formula  symmetry  case  method  remark  result  experiment
Pt3SSe5  P3m1  neutral S antisite on the Pt site (site 1 of 3), 36-atom cell  PBE+D3(BJ)  -  mean outward shift of the defect site's first shell of neighbours 0.097 Å; largest shift of a host atom 0.144 Å  -
rutile VO2(100) slab  -  6.9 Å film  PBE+U  -  net moment 0.33 μB/atom  -
hexagonal diamond Si(10-10) slab  -  13.3 Å film, hydrogen-capped  PBEsol  -  electron affinity 3.88 eV  -
ordered MoS1.25Se0.75  P3m1  In-for-Mo substitution (site 1 of 4), 1 in 12  vdW-DF  doubtful: it includes the strain energy of another functional's geometry  substitution energy 4.24 eV  -
TiMoN2  P-6m2  (11-20) surface, 5.2 Å film  PBEsol  -  mean distance to the nearest neighbour 1.964 Å; distance between the film's outermost nuclei 3.760 Å; shortest distance between two atoms 1.924 Å  -
theta-Al2O3(001) slab  -  22.0 Å film  PBE  -  ionization energy 6.55 eV  -
In3GaTe4  P-1  -  PET-OMat-S (machine-learned potential)  -  shear modulus (Hill average) 17.46 GPa; Young's modulus (Hill average) 44.59 GPa; Poisson's ratio (Hill average) 0.277; longitudinal speed of sound in a polycrystal 2.983 km/s; transverse speed of sound in a polycrystal 1.657 km/s; elastic Debye temperature 176.5 K  -
delta-WN  P-6m2  -  PBE  -  energy of formation -0.08 eV/atom  formation enthalpy -0.127 eV/atom (δ, WC-type, 298 K)
MoCoNiSi3  R3m  -  PBEsol  doubtful: the average over energy may be far from the value at the Fermi level itself, and can even change the other way  density of states within about 0.4 eV of the Fermi level 0.526 states/eV per atom  -
HfSiO4  I-4m2  neutral vacancy on the O sublattice, under +1% of biaxial strain in the (001) plane (on the ordered crystal's own axes), 24-atom cell, from the pure elements  PBE  -  defect formation energy 5.91 eV  -
CsRbPtI6  F-43m  -  BLYP  -  energy of formation -1.14 eV/atom  -
Si3C2Ge  P21  Bi substituting for Ge, 1 in 4  PBEsol  -  substitution energy 1.72 eV  -